vdW-DF run on ordered Sr0.25Ca0.75HfSb2 (No. 166) finished: density of states N(E) averaged over approximately E_F ± 0.4 eV = 0.235 states/eV per atom
r²SCAN run on Ga4NbSe8 (No. 12) finished: density of states N(E) averaged over approximately E_F ± 0.4 eV = 0.216 states/eV per atom
MS0 run on Ru9O10 (P-1) finished: density of states N(E) averaged over approximately E_F ± 0.4 eV = 0.556 states/eV per atom
PBEsol run on AuCuBr6 (P-3) finished: density of states N(E) averaged over approximately E_F ± 0.4 eV = 0.835 states/eV per atom, energy relative to the ordered R-3 structure = 16.21 meV per atom
PBEsol run on Sr4Pd8Bi3Sb (No. 42) finished: density of states N(E) averaged over approximately E_F ± 0.4 eV = 0.478 states/eV per atom
BEEF-vdW run on Te3P4 (No. 166), at the lattice parameters of Te3As4 (remark: doubtful: a control may not isolate what it is meant to, or may not be quite as described) finished: density of states N(E) averaged over approximately E_F ± 0.4 eV = 0.320 states/eV per atom
LDA run on Ta2Sn3S3Se7 (No. 156) finished: density of states N(E) averaged over approximately E_F ± 0.4 eV = 0.314 states/eV per atom
PBEsol run on titanium diselenide (No. 60) finished: density of states N(E) averaged over approximately E_F ± 0.4 eV = 0.444 states/eV per atom